Simulation summary

O4 Os1 (space group C2/c) | r2SCAN+rVV10 | electron density of states mass 4.1 m_e | effective density of conduction states at 300 K 2.1e+20 per cm³ | distance to the next conduction band 0.00 eV | hole mass 5.5 m_e | hole density of states mass 11 m_e | effective density of valence states at 300 K 8.9e+20 per cm³
C$_{24}$H$_{20}$N$_{2}$O$_{6}$ (space group P$\bar{1}$) | r2SCAN+rVV10 | gap slope with pressure -33.4 meV/GPa | computed gap slope with log volume 0.42 eV | computed least direct gap slope with log volume 0.42 eV | hydrostatic bulk modulus 12.5 GPa